First-principles data

compound & space group & system & theory & electron work function [eV] \\
\hline
MgIrZn2 & I-4m2 & (100) surface, 5.6 Å film & DFT (PBEsol) & 4.28 \\
Ta2AgAl3 & #194 & (10-10) slab, 4.5 Å slab & SOGGA & 4.38 \\